We ran r2SCAN+rVV10 on a C atom (in C5H5Ru; bonded to H, 2 C and Ru; one of 5 alike) of the adsorbed product of the step O-H* + RuCp2 → O-Ru(C5H5)* + CpH on hydroxylated α-Al2O3(0001) slab carrying 15.3 bridging OH groups per square nanometer of surface (adsorption density 0.73 nm⁻²) (remark: the product may have lower forms) and found that its bond length C-C is 1.44 Å.
We ran r2SCAN+rVV10 on a C atom (bonded to 2 C and N) of intact adsorbed aniline on fluorinated monoclinic HfO2(001) surface with 7.6 bridging F atoms per nm² (adsorption density 0.95 nm⁻²) (remark: one of several forms of this termination; the surface is metastable, as it has a lower form) and found that its bond length C-C is 1.39 Å, its bond length C-N is 1.44 Å and its height above the adsorbate-free surface's top heavy atom is 1.9 Å.
When a C atom occupying a S lattice site next to a C atom occupying a S lattice site in 2H-molybdenum disulfide (2H, exp. lattice constants, q = 0, D_3h defect symmetry) is calculated with hybrid DFT (HSE06), the bond length C-C (at the defect) is 1.702 Å.
We ran HSE06 at r2SCAN's lattice on Mg on Si's site next to interstitial C in 4H-SiC (space group P63mc) (4H polytype, charge -1, Cs symmetry) and found that its bond length C-C (at the defect) is 1.274 Å.
When the C self-interstitial next to Ge on a lattice site in cubic diamond (carbon) (Cs-symmetric defect, net charge -1) is calculated with DFT (r2SCAN) (remark: the defect has a further local mode, which wasn't calculated), the bond length C-C (the shortest at the defect) is 1.323 Å and the net spin moment is 1 μB.